At the r²SCAN level, substitutional Ni on the Al site (NiAl) (site 4 of 5) in ordered In0.375Al0.625P (No. 160) (1/20 substitution) shows a unit cell dimension a of 3.979 Å, a unit cell dimension c of 78.07 Å, an average bond length at the dopant site (4 nearest neighbors) of 2.327 Å and a relative variation of the volume per atom of -0.458 %.
At the r²SCAN level, substitutional Y on the Sr site (Y_Sr) in SrV2O6 (strontium metavanadate) (No. 12) (1/6 substitution) shows a unit cell dimension a of 9.338 Å, a b lattice parameter of 3.645 Å, a unit cell dimension c of 7.295 Å, an average bond length at the dopant site (6 nearest neighbors) of 2.276 Å and a relative variation of the volume per atom of -1.798 %.
According to r²SCAN, Ca2InGaP2 (P4mm) has a unit cell dimension a of 4.094 Å, a unit cell dimension c of 8.803 Å, a mass density of 3.676 g/cm³, a mean nearest-neighbour distance of 2.533 Å and an average P nearest-neighbor distance of 2.354 Å.
At the r²SCAN level, ScVAs2O8 (No. 12) shows a unit cell dimension a of 8.144 Å, a b lattice parameter of 5.520 Å, a unit cell dimension c of 6.503 Å, a mass density of 4.246 g/cm³, a mean nearest-neighbour distance of 1.743 Å and a mean nearest-neighbour (NN) distance of arsenic for a coordination number of 4 of 1.700 Å.